{"compound": "beta-Sn", "space_group": "I41/amd", "method": "DFT (LDA)", "resistivity times mean free path, ρλ (in the basal plane) [10⁻¹⁶ Ω m²]": 7.670, "resistivity times mean free path, ρλ (along c) [10⁻¹⁶ Ω m²]": 9.220}
{"compound": "IrCuAl2", "space_group": "P3m1", "system": "on the lattice of NiCuAl2", "method": "DFT (PBEsol)", "resistivity times mean free path, ρλ (in the basal plane) [10⁻¹⁶ Ω m²]": 8.794, "resistivity times mean free path, ρλ (along c) [10⁻¹⁶ Ω m²]": 8.831}
{"compound": "AgAl3", "space_group": "I4/mmm", "method": "DFT (PBEsol)", "resistivity times mean free path, ρλ (in the basal plane) [10⁻¹⁶ Ω m²]": 6.465, "resistivity times mean free path, ρλ (along c) [10⁻¹⁶ Ω m²]": 7.275}
{"compound": "TaHfCN", "space_group": "R3m", "method": "DFT (PBEsol)", "resistivity times mean free path, ρλ (in the basal plane) [10⁻¹⁶ Ω m²]": 7.622, "resistivity times mean free path, ρλ (along c) [10⁻¹⁶ Ω m²]": 12.93}
{"compound": "RuNiPt2", "space_group": "P4/mmm", "method": "DFT (PBEsol)", "resistivity times mean free path, ρλ (in the basal plane) [10⁻¹⁶ Ω m²]": 4.518, "resistivity times mean free path, ρλ (along c) [10⁻¹⁶ Ω m²]": 5.020}
{"compound": "CuAl3", "space_group": "I4/mmm", "method": "DFT (PBEsol)", "resistivity times mean free path, ρλ (in the basal plane) [10⁻¹⁶ Ω m²]": 5.946, "resistivity times mean free path, ρλ (along c) [10⁻¹⁶ Ω m²]": 6.774}
{"compound": "NaBi", "space_group": "P4/mmm", "method": "DFT (PBEsol)", "resistivity times mean free path, ρλ (in the basal plane) [10⁻¹⁶ Ω m²]": 9.544, "resistivity times mean free path, ρλ (along c) [10⁻¹⁶ Ω m²]": 35.93}
{"compound": "D022 TaAl3", "method": "DFT (PBEsol)", "resistivity times mean free path, ρλ (in the basal plane) [10⁻¹⁶ Ω m²]": 55.58, "resistivity times mean free path, ρλ (along c) [10⁻¹⁶ Ω m²]": 41.08}
{"compound": "D022 NbPd3", "space_group": "I4/mmm", "method": "DFT (PBEsol)", "resistivity times mean free path, ρλ (in the basal plane) [10⁻¹⁶ Ω m²]": 11.54, "resistivity times mean free path, ρλ (along c) [10⁻¹⁶ Ω m²]": 17.96}
{"compound": "MoVC2", "space_group": "R-3m", "method": "DFT (PBEsol)", "resistivity times mean free path, ρλ (in the basal plane) [10⁻¹⁶ Ω m²]": 5.998, "resistivity times mean free path, ρλ (along c) [10⁻¹⁶ Ω m²]": 6.017}
{"compound": "RhAl", "space_group": "P3m1", "method": "DFT (PBEsol)", "resistivity times mean free path, ρλ (in the basal plane) [10⁻¹⁶ Ω m²]": 5.885, "resistivity times mean free path, ρλ (along c) [10⁻¹⁶ Ω m²]": 20.06}
{"compound": "MoCl", "space_group": "R-3m", "method": "PBE+D3(BJ)", "resistivity times mean free path, ρλ (in the basal plane) [10⁻¹⁶ Ω m²]": 9.837, "resistivity times mean free path, ρλ (along c) [10⁻¹⁶ Ω m²]": 69.93}
{"compound": "NiAgIr2", "space_group": "P4mm", "method": "DFT (PBE)", "resistivity times mean free path, ρλ (in the basal plane) [10⁻¹⁶ Ω m²]": 6.893, "resistivity times mean free path, ρλ (along c) [10⁻¹⁶ Ω m²]": 9.851}
{"compound": "1T-RhTe2", "space_group": "P-3m1", "method": "PBE+D3(BJ)", "resistivity times mean free path, ρλ (in the basal plane) [10⁻¹⁶ Ω m²]": 10.27, "resistivity times mean free path, ρλ (along c) [10⁻¹⁶ Ω m²]": 16.26}
{"compound": "3R-CaSi2", "space_group": "R-3m", "method": "DFT (PBE)", "resistivity times mean free path, ρλ (in the basal plane) [10⁻¹⁶ Ω m²]": 48.05, "resistivity times mean free path, ρλ (along c) [10⁻¹⁶ Ω m²]": 37.69}
{"compound": "Al", "space_group": "P6/mmm", "method": "DFT (PBE)", "resistivity times mean free path, ρλ (in the basal plane) [10⁻¹⁶ Ω m²]": 4.743, "resistivity times mean free path, ρλ (along c) [10⁻¹⁶ Ω m²]": 5.439}
{"compound": "TaMo", "space_group": "P4/nmm", "method": "DFT (PBE)", "resistivity times mean free path, ρλ (in the basal plane) [10⁻¹⁶ Ω m²]": 7.025, "resistivity times mean free path, ρλ (along c) [10⁻¹⁶ Ω m²]": 8.142}
{"compound": "hcp Na", "method": "DFT (PBE)", "resistivity times mean free path, ρλ (in the basal plane) [10⁻¹⁶ Ω m²]": 14.19, "resistivity times mean free path, ρλ (along c) [10⁻¹⁶ Ω m²]": 14.22}
{"compound": "AlCu", "space_group": "R-3m", "system": "on the lattice of PtCu", "method": "DFT (PBE)", "resistivity times mean free path, ρλ (in the basal plane) [10⁻¹⁶ Ω m²]": 8.653, "resistivity times mean free path, ρλ (along c) [10⁻¹⁶ Ω m²]": 7.245}
{"compound": "ZrAu2", "space_group": "I4/mmm", "method": "DFT (PBEsol)", "resistivity times mean free path, ρλ (in the basal plane) [10⁻¹⁶ Ω m²]": 26.51, "resistivity times mean free path, ρλ (along c) [10⁻¹⁶ Ω m²]": 41.74}
{"compound": "EuGe2-type BaSi2", "method": "DFT (PBE)", "resistivity times mean free path, ρλ (in the basal plane) [10⁻¹⁶ Ω m²]": 22.77, "resistivity times mean free path, ρλ (along c) [10⁻¹⁶ Ω m²]": 30.01}
{"compound": "Ti2MoNi", "space_group": "P4/mmm", "method": "DFT (PBEsol)", "resistivity times mean free path, ρλ (in the basal plane) [10⁻¹⁶ Ω m²]": 7.759, "resistivity times mean free path, ρλ (along c) [10⁻¹⁶ Ω m²]": 13.85}
{"compound": "TaWC", "space_group": "P3m1", "method": "DFT (PBE)", "resistivity times mean free path, ρλ (in the basal plane) [10⁻¹⁶ Ω m²]": 11.78, "resistivity times mean free path, ρλ (along c) [10⁻¹⁶ Ω m²]": 9.972}
{"compound": "ScAg2", "space_group": "I4/mmm", "system": "on the lattice of ScCu2", "method": "DFT (PBE)", "resistivity times mean free path, ρλ (in the basal plane) [10⁻¹⁶ Ω m²]": 13.73, "resistivity times mean free path, ρλ (along c) [10⁻¹⁶ Ω m²]": 17.40}
{"compound": "InCu2", "space_group": "P6/mmm", "system": "on the lattice of LaCu2", "method": "DFT (PBEsol)", "resistivity times mean free path, ρλ (in the basal plane) [10⁻¹⁶ Ω m²]": 8.698, "resistivity times mean free path, ρλ (along c) [10⁻¹⁶ Ω m²]": 8.452}
{"compound": "FePt2Ni", "space_group": "P4/mmm", "method": "DFT (PBE)", "resistivity times mean free path, ρλ (in the basal plane) [10⁻¹⁶ Ω m²]": 8.149, "resistivity times mean free path, ρλ (along c) [10⁻¹⁶ Ω m²]": 9.309}
{"compound": "hexagonal close-packed Y", "method": "DFT (PBEsol)", "resistivity times mean free path, ρλ (in the basal plane) [10⁻¹⁶ Ω m²]": 13.90, "resistivity times mean free path, ρλ (along c) [10⁻¹⁶ Ω m²]": 6.159}
{"compound": "hcp Hf", "space_group": "P63/mmc", "method": "WC", "resistivity times mean free path, ρλ (in the basal plane) [10⁻¹⁶ Ω m²]": 15.11, "resistivity times mean free path, ρλ (along c) [10⁻¹⁶ Ω m²]": 11.43}
{"compound": "HfTaN2", "space_group": "R3m", "method": "DFT (PBEsol)", "resistivity times mean free path, ρλ (in the basal plane) [10⁻¹⁶ Ω m²]": 11.70, "resistivity times mean free path, ρλ (along c) [10⁻¹⁶ Ω m²]": 10.55}
{"compound": "Os", "space_group": "P63/mmc", "method": "DFT (PBE)", "resistivity times mean free path, ρλ (in the basal plane) [10⁻¹⁶ Ω m²]": 6.487, "resistivity times mean free path, ρλ (along c) [10⁻¹⁶ Ω m²]": 4.383}
{"compound": "PtIr", "space_group": "P-3m1", "method": "DFT (PBEsol)", "resistivity times mean free path, ρλ (in the basal plane) [10⁻¹⁶ Ω m²]": 4.734, "resistivity times mean free path, ρλ (along c) [10⁻¹⁶ Ω m²]": 6.463}
{"compound": "Ru3Cu", "space_group": "P-6m2", "method": "DFT (PBEsol)", "resistivity times mean free path, ρλ (in the basal plane) [10⁻¹⁶ Ω m²]": 5.472, "resistivity times mean free path, ρλ (along c) [10⁻¹⁶ Ω m²]": 9.489}